Calculated properties

PBEsol on HSE06 geometries run on wurtzite GaN [P63mc], B on Ga's site next to Mn on Ga's site, charge -1, spin 5/2, about C1 symmetry, nucleus: Ga with 4 N at 1.90 to 1.97 Å, 3.2 Å from the atom with the most spin (remark: the isotropic part lacks core polarization) finished: A_iso(⁶⁹Ga) = 10.5 MHz, dipolar hyperfine coupling T(⁶⁹Ga) (A∥ = A_iso + 2T) = 0.56 MHz